First-principles data

We ran PET-OMAD-S (machine-learned potential) on AlLaO3 in I4/mcm (at 2 gigapascals) and found that its ΔH relative to Imma is 0.450 meV per atom.
We ran r2SCAN on SnSi2 in Fm-3m (at 3 GPa) (remark: doubtful: it includes the strain energy of another functional's geometry) and found that its ΔH relative to Imma is 745.9 meV per atom.